* Cu2SnSiO4 (P-3m1): SevenNet-l3i5 (machine-learned potential) Hill shear modulus 30.49 GPa, VRH Young's modulus 85.42 GPa, elastic modulus C11 151.3 GPa, elastic modulus C12 98.72 GPa, elastic modulus C13 156.2 GPa, elastic modulus C33 377.8 GPa
* ZrNbMn (Imma): SevenNet-0 (machine-learned potential) (remark: doubtful: it relaxed to a cell whose proportions differ from the given one's by over 8%) V/N 17 Å^3/atom
* trigonal TaNbN2 (P3m1): r2SCAN cell parameter a 3.157 angstrom, c-axis length 18.16 angstrom, density ρ 9.595 g/cm3, mean NN distance 1.972 angstrom, shortest N–neighbor distance in the first coordination shell 1.958 angstrom, maximum distance from N to its first-shell neighbors 2.122 angstrom
* trigonal InGa3Se4 (P3m1): PBE0 calculated Eg^dir 2.058 eV
* tetragonal CrCoAs (P4/nmm): LDA net spin moment 0.6 Bohr magnetons per atom
* HfSiO4 (C2), on the lattice of TiSiO4: HSE03 calculated Eg^dir 6.095 eV
* tetragonal FeBF5 (P4/n): r2SCAN calculated gap between occupied and unoccupied bands at the sampled k-points (may overestimate the band gap, reported as 0 below 0.1 eV) 1.60 eV
* Cs2AuInCl6 (Pmn21): HSE06@PBE calculated bandgap 2.0 eV